Simulation summary

crystal  symmetry  system  theory  mean distance to the nearest neighbour [Å]  distance between the film's outermost nuclei [Å]  shortest distance between two atoms [Å]
NbAs(110)  No. 109  7.3 Å film  PBEsol  2.531  6.334  2.458